{"compound": "NaLi3Mo6Se6S2", "space_group": "R3", "method": "r2SCAN+rVV10", "density [g/cm³]": 5.74, "energy above competing phases [meV/atom]": 15, "cohesive energy [eV/atom]": 4.49}
{"compound": "PdInSb", "space_group": "F-43m", "method": "DFT-r2SCAN", "bulk modulus [GPa]": 91}
{"compound": "wurtzite AlN", "space_group": "P63mc", "method": "r2SCAN+rVV10", "shear modulus [GPa]": 132, "Young's modulus [GPa]": 328, "experiment": "shear modulus 137 GPa (ceramic, 298 K), Young's modulus 310 GPa (hexagonal)"}
{"compound": "BeB2O4", "space_group": "R-3", "system": "(21-31) facet", "method": "DFT-r2SCAN", "surface energy [J/m²]": 1.52}